Calculated properties

| crystal | space group | method | result |
|---|---|---|---|
| hexagonal Ti₇C₆Te | P6₃/mmc | PBEsol | mass per unit volume 5.68 g cm⁻³; energy above the lowest-energy combination of other phases 50 meV atom⁻¹; Fermi-level density of states 0.31 per eV per atom |
| Mg2NiZn2Ge | C2/m | HSE06 | mass per unit volume 5.49 g cm⁻³; energy above the lowest-energy combination of other phases 88 meV atom⁻¹ |